At the rev-vdW-DF2 level, H atom transfer from adsorbed SiHCH2CHCH2 to the Si-terminated CoSi2(111) surface, leaving SiCH2CHCH2* (remark: not checked against measurements) shows a reaction energy at infinite separation of the adsorbed species of -0.14 eV.